Al4TeSeS2 (space group Pm) | DFT-LDA | ΔEf -0.67 eV/atom
W2GeSiO8 (space group Pmmm) | r2SCAN+rVV10 (remark: doubtful: it includes the strain energy of another functional's geometry) | ΔEf -2.13 eV/atom